We ran r2SCAN on HfPd₂Si₂ (I4/mmm) and found that its intensity reflection coefficient at 450 nm is 41 %, its intensity reflection coefficient at 550 nm is 50 %, its intensity reflection coefficient at 633 nm is 49 % and its intensity reflection coefficient at 650 nm is 49 %.
When Sc₄Ag₃Ga (P4/mmm) is calculated with r2SCAN, the intensity reflection coefficient at 450 nm is 41 %, the intensity reflection coefficient at 550 nm is 41 %, the intensity reflection coefficient at 633 nm is 50 % and the intensity reflection coefficient at 650 nm is 52 %.
When Y2MgTiN (P4/mmm) is calculated with r2SCAN, the intensity reflection coefficient at 450 nm is 47 %, the intensity reflection coefficient at 550 nm is 45 %, the intensity reflection coefficient at 633 nm is 45 % and the intensity reflection coefficient at 650 nm is 45 %.
We ran r2SCAN on Nb₅Mo₄Rh (P4/mmm) and found that its intensity reflection coefficient at 450 nm is 56 %, its intensity reflection coefficient at 550 nm is 60 %, its intensity reflection coefficient at 633 nm is 65 % and its intensity reflection coefficient at 650 nm is 66 %.
When CaRh₂Zn₂ (P4/mbm) is calculated with r2SCAN, the intensity reflection coefficient at 450 nm is 46 %, the intensity reflection coefficient at 550 nm is 47 %, the intensity reflection coefficient at 633 nm is 52 % and the intensity reflection coefficient at 650 nm is 53 %.
We ran r2SCAN on Cu₅AgAu₄ (P4/mmm) and found that its intensity reflection coefficient at 450 nm is 53 %, its intensity reflection coefficient at 550 nm is 64 %, its intensity reflection coefficient at 633 nm is 73 % and its intensity reflection coefficient at 650 nm is 76 %.
We ran r2SCAN on cubic titanium dihydride and found that its intensity reflection coefficient at 450 nm is 49 %, its intensity reflection coefficient at 550 nm is 52 %, its intensity reflection coefficient at 633 nm is 55 % and its intensity reflection coefficient at 650 nm is 56 %.
We ran r2SCAN on SrIrPtAl₂ (P4/nmm) and found that its intensity reflection coefficient at 450 nm is 58 %, its intensity reflection coefficient at 550 nm is 61 %, its intensity reflection coefficient at 633 nm is 62 % and its intensity reflection coefficient at 650 nm is 62 %.